Si(111), with one H on each top Si atom, etch step (*Si)2SiBr2 + Br(g) → (*Si)SiBr3 + *Si• (Br• breaking the Si-Si back bond; once the site has reacted with 1 HBr), 1.15 nm² cell by r2SCAN+rVV10 (remark: not checked against measurements; without the halogen atom's spin-orbit coupling) -> adsorption energy before reaction (negative if bound) -0.47 eV
otherwise H-terminated Ge(110), reaction Si4H10(g) → Si2H5* + Si2H5* (dissociative adsorption) at two bonded surface atoms (bare Ge and bare Ge), 1.36 nm² surface cell by r2SCAN+rVV10 (remark: not checked against measurements) -> adsorption energy before reaction (negative if bound) -0.62 eV, reaction energy (from the separated reactants to the product) -2.06 eV
a-SiO2 surface with OH coverage of 4.1 nm⁻², etch step (*O)3SiF + CH2F2(g) → (*O)2SiF2 + *OCH2F (CH2F2 breaking the Si-O back bond), fourfold-coordinated Si, initially 1.58 Å from F and 1.60/1.61/1.63 Å from its O neighbors, 1.63 Å bond dissociates, 1.45 nm² simulation cell by HSE06-D3(BJ)//r2SCAN+rVV10 with a CCSD(T) cluster correction (remark: not checked against measurements; one patch of a glass that a learned potential made; one site of one small amorphous model; the reference surface relaxed to a lower form; the surface is metastable, as it has a lower form) -> adsorption energy before reaction (negative if bound) -0.37 eV, reaction energy (from the separated reactants to the product) -1.32 eV
β-Si3N4(0001) with 6.0 NH2 and 6.0 NH per nm², reaction N-H* + AlMe2(OiPr) → N-AlMe2* + iPrOH (first ligand exchange), 1.50 nm² cell by HSE06-D3(BJ)//r2SCAN+rVV10 with a ωB97M-V cluster correction (remark: not checked against measurements) -> adsorption energy before reaction (negative if bound) -1.86 eV, reaction energy (from the separated reactants to the separated products) 0.13 eV, reaction energy (from the separated reactants to the adsorbed products, before desorption) -1.11 eV, desorption energy of the gaseous product 1.23 eV
2×1-reconstructed Si0.5Ge0.5(100) surface, one Cl per dimer atom, etch step Cl2(g) → Cl (held as an anion, near the surface but with no covalent bond to it) + Cl (on the site's own Si and its neighbour Ge), with the surface's Si-Ge (the named bond) parted (the first reaction of Cl2 near the Si-Ge dimer bond of (*Ge)(*GeCl)(*Si)SiCl), 1.22 nm² surface cell by RPBE//r2SCAN+rVV10 (remark: not checked against measurements; one random arrangement of the alloy) -> adsorption energy before reaction (negative if bound) 0.12 eV, reaction energy (from the separated reactants to the product) 0.70 eV
clean Si(001)-(2×1) with one Sb atom in the nearest equivalent top-layer site not bonded to the reaction site, reaction SiH2Cl2(g) → SiHCl2* + H* (dissociative adsorption) at the two atoms of one dimer (bare Si and bare Si), 2.36 nm² surface cell by HSE06-D3(BJ)//r2SCAN+rVV10 (remark: not checked against measurements) -> adsorption energy before reaction (negative if bound) -0.59 eV, reaction energy (from the separated reactants to the product) -2.58 eV, reaction energy (from the separated reactants to the product, at the best site found) -2.69 eV